Simulation summary

HSE06 predicts that the (S<sub>O</sub> + C<sub>O</sub>) complex in monoclinic hafnia (charge -1, spin 1/2, on the O site with 4 Hf at a mean 2.20 Å and the O site with 3 Hf at a mean 2.08 Å, about C1 symmetry, nucleus: Hf with 6 O at 2.08 to 2.31 Å and 1 C at 2.17 Å, 2.17 Å from the atom with the most spin) (remark: this charge is never the stable one; the isotropic part lacks core polarization) has a hafnium-177 hyperfine interaction tensor eigenvalue closest to zero of 172 MHz, a ¹⁷⁷Hf A-tensor eigenvalue of intermediate magnitude of 173 MHz and a hafnium-177 hyperfine interaction tensor eigenvalue farthest from zero of 216 MHz.